DFT results

| Compound | Space group | Method | Result | expt. |
|---|---|---|---|---|
| C | Fd-3m | PET-OMAD-S (machine-learned potential) | mean lattice thermal conductivity at 300 K 2007 W/(m K); mean lattice thermal conductivity at 300 K with a single isotope of each element 2682 W/(m K) | thermal conductivity 2000 W/(m K) (diamond) |
| LiCdSeI | R3m | DFT (LDA) | calculated smallest direct gap 1.197 eV | - |